Computed values

Ca<sub>2</sub>Hf<sub>3</sub>O<sub>8</sub>(31-1) surface (C2/m, no. 12), terminated by O over O and HfO, from the bulk band edges by HSE06 hybrid DFT -> EA 1.75 eV
Ge<sub>7</sub>Si<sub>9</sub>(100) surface (Pm, no. 6), terminated by Ge<sub>2</sub>Si<sub>2</sub> over Ge<sub>2</sub>Si<sub>2</sub>, Ge<sub>2</sub>Si<sub>2</sub> and GeSi<sub>3</sub>, from the bulk band edges by r2SCAN meta-GGA -> EA 4.14 eV
Sr2ScAlSe5 (Cmc21), (100) face, outermost layer Sr2ScAlSe5, subsurface Sr2ScAlSe5, from the bulk band edges by r2SCAN+rVV10 -> EA 3.35 eV
CoF2 (Fm-3m), (331) surface, ending in F over Co, from the bulk band edges by r2SCAN+U -> EA 2.53 eV
Pb<sub>4</sub>Zr<sub>3</sub>TiO<sub>12</sub> (PZT 75/25) (Pm, no. 6), (010) slab, terminated by half a layer of O over PbTiO, from the bulk band edges by HSE06 hybrid DFT -> EA 2.97 eV
SrAg<sub>2</sub>TiS<sub>4</sub>(001) surface (I222, no. 23), terminated by Ag over 2 S, from the bulk band edges by r2SCAN meta-GGA -> EA 4.44 eV
Ba<sub>2</sub>Ti<sub>6</sub>O<sub>13</sub>(100) surface (C2/m, no. 12), terminated by half a layer of O over Ba, from the bulk band edges by r2SCAN+U -> EA 2.15 eV
KPrSiS4 (P21), (10-4) surface, ending in K (out of K2Pr2Si2) over S, half a plane of K2Pr2Si2, 2 S, S, S, S, 2 S, KPr2Si2 (out of K2Pr2Si2) and 2 S, from the bulk band edges by r2SCAN+rVV10 (remark: 4f levels left out) -> EA 1.37 eV
Ge3(PO4)F3 (R3), (10-10) surface, ending in Ge (out of Ge2O) over F (out of GeF), O, half a plane of F and PO, from the bulk band edges by HSE06 hybrid DFT -> EA 2.37 eV
sulvanite (Cu<sub>3</sub>VS<sub>4</sub>), (110) slab, terminated by half a layer of Cu over S, from the bulk band edges by r2SCAN meta-GGA -> EA 3.52 eV
Sr2MnO4 (I4/mmm), (110) surface, ending in half a plane of O over Sr2MnO2, from the bulk band edges by r2SCAN+U -> EA 4.62 eV
Mg<sub>3</sub>ZnO<sub>4</sub>(11-1) surface (Cm, no. 8), terminated by MgZnO<sub>2</sub> over Mg<sub>2</sub>O<sub>2</sub>, from the bulk band edges by r2SCAN meta-GGA -> EA 2.95 eV
K<sub>3</sub>Ta<sub>2</sub>S<sub>11</sub>(11-1) surface (C2/c, no. 15), terminated by KS over KS and S, from the bulk band edges by HSE06 hybrid DFT -> EA 2.55 eV
Al2SnTe (I-42d), (110) surface, ending in Al2SnTe over Al2SnTe, from the bulk band edges by r2SCAN+rVV10 -> EA 3.56 eV
LaCuTeS(011) surface (P2<sub>1</sub>/c, no. 14), terminated by Cu over Te, from the bulk band edges by HSE06 hybrid DFT -> EA 3.66 eV
Ga2SbAs (I-42d), (101) surface, ending in half a plane of Sb over Ga, from the bulk band edges by HSE06 hybrid DFT -> EA 3.60 eV
Na<sub>2</sub>Zn<sub>2</sub>O<sub>3</sub>(010) surface (P2<sub>1</sub>/c, no. 14), terminated by Na over Zn, from the bulk band edges by HSE06 hybrid DFT -> EA 1.97 eV
Sr<sub>6</sub>CaSn(BO<sub>3</sub>)<sub>6</sub>(31-42) surface (R-3, no. 148), terminated by Sr (out of Sr<sub>3</sub>B<sub>3</sub>O<sub>5</sub>) over O, half a layer of O, half a layer of O, Sr<sub>2</sub>B<sub>3</sub>O<sub>5</sub> (out of Sr<sub>3</sub>B<sub>3</sub>O<sub>5</sub>) and O, from the bulk band edges by HSE06 hybrid DFT -> EA 0.58 eV
LuCu<sub>2</sub>O<sub>4</sub>(101) surface (I4<sub>1</sub>/a, no. 88), terminated by O over LuO, from the bulk band edges by r2SCAN meta-GGA -> EA 4.80 eV
LaIr<sub>3</sub>Si<sub>7</sub>(0001) surface (R-3c, no. 167), terminated by half a layer of La over 3 Si, from the bulk band edges by r2SCAN meta-GGA -> EA 3.66 eV
Hf<sub>2</sub>ON<sub>2</sub>(112) surface (I4/mmm, no. 139), terminated by Hf over ON<sub>2</sub>, from the bulk band edges by HSE06 hybrid DFT -> EA 0.15 eV
MgV<sub>4</sub>O<sub>10</sub>(01-1) surface (P-1, no. 2), terminated by VO over O, from the bulk band edges by r2SCAN+U -> EA 5.54 eV
Ag<sub>2</sub>InAlSe<sub>4</sub>(101) surface (I-4, no. 82), terminated by Se over Al, Se and In, from the bulk band edges by r2SCAN+rVV10 -> EA 4.89 eV
Mg<sub>4</sub>TeSe<sub>2</sub>S(001) surface (P-4m2, no. 115), terminated by half a layer of Te over Mg, from the bulk band edges by HSE06 hybrid DFT -> EA 4.58 eV